Compound, Symmetry, System, Theory, Remark, Calculated band gap [eV]
Mg3Y3PtPd2, P-62m, "(10-10) surface, 12.6 Å film", HSE06, -, 0.00
YIrPtSi2, "P4/nmm, tetragonal", "(100)-oriented surface, film thickness 4.1 Å", HSE06, -, 0.00
In2AsPS6, Imm2, -, r2SCAN, doubtful: two programs disagree under PBEsol, 1.15
Mg6Pd2Zn, P-3m1, "(11-20) surface, 6.9 Å film", HISS, -, 0.00